Simulation summary

compound; symmetry; functional; remark; formation energy [eV/atom]
Zr4InO2S; P-6m2; r2SCAN; -; -1.8
Laves phase RbBi2; -; WC; -; -0.3
WAgGa; P4/nmm; r2SCAN; -; 0.1
Pd3S2; R32; rSCAN; doubtful: it includes the strain energy of another functional's geometry; -0.3